An O atom (bonded to 2 In and 1 Ga; 3.82 Å from the defect) at interstitial H (charge -1; as a hydroxyl; nearest metals Zn at 2.3 Å, Zn at 2.6 Å, In at 2.9 Å, In at 3.0 Å and In at 3.3 Å) in low-density non-crystalline InGaZnO4 (mass density 5.24 g/cm³) was studied in r2SCAN meta-GGA (remark: not checked against measurements; a learned potential made the glass; metals trap two of the electrons, and in HSE06 such forms are almost never as stable as charge +1; without the cell's charged background, about 0.2 eV higher per unit of positive charge; with the core hole its sign may differ), where its initial-state O 1s core-level binding energy shift relative to the O average in the defect-free film equals -0.61 eV and its initial-state oxygen 1s core-electron binding energy minus that of the same atom without the defect equals 0.07 eV.
Within r2SCAN on HSE06 geometries, C_O in m-HfO2 (charge +1, spin 1/2, on the O site with 3 Hf at a mean 2.08 Å, about C1 symmetry, nucleus: Hf with 6 O at 2.07 to 2.25 Å and 1 C at 2.20 Å, 2.2 Å from the atom with the most spin) is found to have a Voronoi atomic spin population ρ of 0.015 electrons.
N at the Σ13 (510)[001] symmetric tilt grain boundary in bcc Mo (1.32 solute atoms per nm²) was studied in DFT (PBEsol) (remark: the same calculation in r2SCAN missed its lab check), where its segregation energy at the most stable site, relative to the most stable site in bulk Mo (negative = bound) equals -1.93 eV.
Within r2SCAN+rVV10, a C atom (in C2H6ClSi; bonded to 3 H and Si) of reacted SiMe2Cl2 (split into C2H6ClSi (on Ru) and Cl (on Ru)) on clean Ru(0001) (coverage 0.99 per nm²) (remark: other products may be lower) is found to have a length of the C–H bond of 1.09 angstrom, a length of the C–Si bond of 1.87 angstrom and a vertical distance above the highest heavy atom of the adsorbate-free surface of 3.6 angstrom.
Within HSE06-D3(BJ)//r2SCAN+rVV10, the reaction MoCl5 → MoCl4* + Cl* at a full inhibitor layer of ethanol (bound by EtOH + OH* → C2H5O* + H2O; 5.4 per nm²), less one molecule per cell, on amorphous Al2O3 with 7.2 OH per nm² (1.11 nm² cell) (remark: not checked against measurements; a surface atom is drawn up, over an unknown barrier; one patch of a glass that a learned potential made; the slab has a lower form) is found to have a reaction energy before product desorption, relative to the separated reactants of -0.14 eV.
Within r2SCAN meta-GGA, interstitial B at the coincidence interface of NiAl(110) with bcc Ta(110) (one solute atom per 0.70 nm², matched at 2:3 surface cells, rotated by 0°, Ta strained by 0.1% and 0.1%) (remark: not checked against measurements; an idealized interface, with no sites tried inside the Ta; the conductor would break within itself first) is found to have a fracture-surface segregation energy of an interstitial solute relative to bulk NiAl, solute on the NiAl side (negative if bound) of -2.31 eV.
Within r2SCAN+rVV10, an m-Hf0.5Zr0.5O2 (010) slab in vacuum (P21/c, 2 cation layers) (Hf and Zr in alternate planes, bare) (remark: not checked against measurements; it may have no barrier to the lower form; only metastable) is found to have a mean bond distance from O to its 2 nearest-neighbor cations at the surface where the vacuum level is higher of 2.02 angstrom, an average partial charge (Bader) of O with cation coordination number 2 at the higher-vacuum-level termination of -1.26 e, a mean bond distance from O to its 3 nearest-neighbor cations at the surface where the vacuum level is higher of 2.14 angstrom and an average partial charge (Bader) of O with cation coordination number 3 at the higher-vacuum-level termination of -1.33 e.
a (10-10) slab in vacuum with 6 cation layers cleaved from bulk wurtzite GaN (space group P6_3mc) (2×1 cell, with 5 H2O taken up on each face per 33 Å² cell) was studied in PBEsol on r2SCAN+rVV10 geometries (remark: the same calculation in r2SCAN+rVV10 missed its lab check), where its E_surf (mean of both faces, relative to the crystal and free H2O at 0 K) equals -1.53 J m⁻² and its ΔE per adsorbed H2O with respect to the clean film (negative when adsorption is favored) equals -1.362 eV.
The reaction [CO2]H* + RuO4 → [CO2]ORuO2(OH)* at a full inhibitor layer of HCOOH (bound by HCOOH + OH* → CHO2* + H2O; 4.1 per nm²) on amorphous SiO2 with 4.1 OH/nm² (1.45 nm² cell, gas at 10 Pa) was studied in transition-state theory on HSE06-D3(BJ)//r2SCAN+rVV10 (remark: not checked against measurements; an unconfirmed saddle; one patch of a glass that a learned potential made; the slab has a lower form; with estimated vibrations), where its common logarithm of the net per-site reaction rate in s⁻¹ at 150 °C, competition from other reactions ignored equals -2.7, its common logarithm of the net per-site reaction rate in s⁻¹ at 250 °C, competition from other reactions ignored equals -2.3 and its common logarithm of the net per-site reaction rate in s⁻¹ at 350 °C, competition from other reactions ignored equals -1.9.
Within RPBE//r2SCAN+rVV10, an inhibitor layer of thiophene (bound by thiophene → C4H3S* + ½ H2) on bare TiN(100) slab (1.78 nm² cell) (remark: r2SCAN+rVV10 missed its lab check on layers' densities and losses; its electronic state is in doubt; this layer may not form) is found to have a maximum coverage before sites run out or added molecules gain over 0.5 eV less than the first of 3.9 molecules per nm².
Within harmonic transition-state theory on optB88-vdW//rev-vdW-DF2, HN(CH3)2* → CH3NHCH2* + H* on the Si-terminated CoSi2(111) surface (remark: the same calculation in rev-vdW-DF2 missed its lab check on barriers) is found to have a lg(k_fwd/s⁻¹) at 200 °C of -1.3, a lg(k_fwd/s⁻¹) at 300 °C of 1.1, a lg(k_fwd/s⁻¹) at 400 °C of 2.7, a log10 of the reverse rate coefficient in s⁻¹ per surface site at 300 °C, for unit coverages of the reacting species of 5.1 and a log₁₀ of the surface reaction probability per collision from the gas phase at 300 °C of -5.7.
The etch step (*N)3SiF + HF(g) + HF(g) → (*N)2SiF2 + *NH + HF(g) (HF breaking the Si-N back bond, with a second HF as the proton's relay) on amorphous Si3N4 with NH2 and NH surface densities of 4.3 and 4.3 nm⁻² (at the Si that starts bonded to F at 1.61, N at 1.74, N at 1.74 and N at 1.75 Å, whose 1.74 Å bond breaks, 1.16 nm² cell) was studied in r2SCAN+rVV10 (remark: one patch of a glass that a learned potential made; one site of one small amorphous model; the surface is metastable, as it has a lower form), where its vacuum-aligned HOMO level of the starting slab equals -4.72 eV and its vacuum-referenced lowest unoccupied eigenvalue of the slab prior to the step equals -0.86 eV.
the reaction CH2C(O)O* + O* → CHC(O)O* + OH* on Ir(211) was studied in harmonic transition-state theory on r2SCAN+rVV10//rev-vdW-DF2 (remark: the same calculation in rev-vdW-DF2 missed its lab check on barriers), where its log10 of the site-normalized forward rate constant in s⁻¹ at unit coverages, 200 °C equals -5.1, its log10 of the site-normalized forward rate constant in s⁻¹ at unit coverages, 300 °C equals -2.0, its log10 of the site-normalized forward rate constant in s⁻¹ at unit coverages, 400 °C equals 0.2 and its log10 of the reverse rate coefficient in s⁻¹ per surface site at 300 °C, for unit coverages of the reacting species equals -2.2.
Within PBEsol on r2SCAN+rVV10 geometries, anatase-type TiO2 containing 1 interstitial H and 1 Ti-site Dy for every 8 formula units (lowest arrangement found, stress-free, space group P1, the ideal anatase cell's axes a ≤ b) (remark: not checked against measurements) is found to have a site-averaged aa component of the Ti Born effective charge tensor of 6.01 e, a mean Born charge of titanium in the b direction of 6.26 e, an average Born effective charge of Ti along the c axis of 5.44 e, a site-averaged aa component of the Dy Born effective charge tensor of 3.73 e, a mean Born charge of dysprosium in the b direction of 4.22 e and an average Born effective charge of Dy along the c axis of 4.25 e.
Within ωB97M-V//ωB97X-D3(BJ), the gas-phase dissociation IrCp(CO)(SMe2)⁺ → Ir(CO)(SMe2) + Cp⁺ (remark: not checked against measurements) is found to have an E_diss at 0 K of 5.57 eV.
A Ga atom (bonded to 4 O at 1.78 to 1.90 Å) in amorphous In-Ga-Zn-O (In:Ga:Zn = 3:2:1) (defect-free, quenched sample 2) was studied in r2SCAN meta-GGA (remark: such values missed their lab check; a learned potential made the glass), where its ⁷¹Ga C_Q equals -22.4 MHz and its quadrupolar asymmetry parameter ηQ equals 0.25.
hexagonal WC was studied in r2SCAN meta-GGA (remark: not checked against measurements), where its total Fermi surface area, summed over both spins equals 10.9 Å⁻², its Fermi velocity averaged over the Fermi surface equals 5.63 ×10⁵ m/s and its electronic density of states at the Fermi energy, N(EF) equals 0.136 states/(eV atom).
Within PBEsol on HSE06 geometries, Ti_Si in 4H-SiC (#186) (4H polytype, charge -1, spin 1/2, on the quasi-cubic site of Si, about C1 symmetry, nucleus: Si with 4 C at 1.84 to 1.90 Å, 3.18 Å from the atom with the most spin, the higher in isotropic coupling's size of 2 such) (remark: not fully relaxed; sensitive to the k-mesh) is found to have a Voronoi atomic spin population ρ of 0.023 electrons.
Within PBE0-D3(BJ)//ωB97X-D3(BJ), the scission of a free S2F2 molecule yielding two separate SF fragments (parent molecule: disulfur difluoride) (remark: not checked against measurements) is found to have a 0 K bond dissociation energy of 3.41 eV.
Ta(NtBu)(NEt2)3 adsorbed on hydroxylated anatase TiO2(001), with 4.7 terminal OH per nm² (coverage 0.39 per nm², reacted: TaC16H40N4 (with H from the surface, unbound)) was studied in rev-vdW-DF2//r2SCAN+rVV10 (remark: not checked against measurements; the real surface's reconstruction is left out; other products may be lower), where its reactive adsorption energy relative to the gas-phase molecule (negative = exothermic) equals -1.84 eV.
Within ωB97M-V//r2SCAN+rVV10, COS adsorbed on clean Si(100)-(2×2), primitive cell, buckled dimers (coverage 0.85 per nm², intact) (remark: the same calculation in r2SCAN+rVV10 missed its lab check; partly dissociated, with a bond stretched by over 18%) is found to have an E_slab+ads − E_slab − E_ads,free of -1.92 eV.
one Re atom on free-standing pristine monolayer 1H-MoTe2 was studied in RPBE on r2SCAN+rVV10 geometries (remark: not checked against measurements; a trap on the path costs more to leave), where its ΔE‡ for passage through the sheet, relative to the landing site equals 0.02 eV.
the reaction AlH2* → AlH* + H* on Al-terminated RuAl(100) was studied in harmonic transition-state theory on optB88-vdW//rev-vdW-DF2 (remark: the same calculation in rev-vdW-DF2 missed its lab check on barriers), where its lg(k_fwd/s⁻¹) at 200 °C equals 5.2, its lg(k_fwd/s⁻¹) at 300 °C equals 6.6, its lg(k_fwd/s⁻¹) at 400 °C equals 7.5 and its log10 of the reverse rate coefficient in s⁻¹ per surface site at 300 °C, for unit coverages of the reacting species equals 10.0.
a pair of neutral Mg and V atoms in vacuum (lowest electronic state found, spin-unrestricted) was studied in scalar-relativistic r2SCAN, where its excess of α over β electrons at an interatomic distance of 0.15 Å equals 3, its excess of α over β electrons at an interatomic distance of 0.2 Å equals 3, its excess of α over β electrons at an interatomic distance of 0.25 Å equals 3, its excess of α over β electrons at an interatomic distance of 0.3 Å equals 3, its excess of α over β electrons at an interatomic distance of 0.35 Å equals 1 and its excess of α over β electrons at an interatomic distance of 0.4 Å equals 1.